Calculated properties

Within DFT-PBE, Ga2AsSb (space group No. 26) (-1% uniaxial deformation along [100]) is found to have a lattice parameter a of 4.181 angstrom, a b lattice parameter of 7.323 angstrom, a unit-cell parameter c of 6.959 angstrom, a density ρ of 5.240 g/cc, a mean NN distance of 2.539 angstrom and a shortest bond length from As to its first coordination sphere of 2.493 angstrom.